Crystal  Space group  Method  Formation enthalpy [eV/atom]
Sc<sub>4</sub>CoAg<sub>3</sub>  P4/mmm, tetragonal  DFT-PBEsol  -0.3